HfNbN [P3m1, #156] was studied in DFT (r2SCAN), where its Hf 5d partial density of states at the Fermi level per eV per Hf atom equals 0.24, its Nb 4d partial density of states at the Fermi level per eV per Nb atom equals 0.36 and its N 2p partial density of states at the Fermi level per eV per N atom equals 0.037.
Ta₈NbW₂ [C2/m, #12] was studied in DFT (r2SCAN), where its Ta 5d partial density of states at the Fermi level per eV per Ta atom equals 0.87, its Nb 4d partial density of states at the Fermi level per eV per Nb atom equals 1.10 and its W 5d partial density of states at the Fermi level per eV per W atom equals 0.63.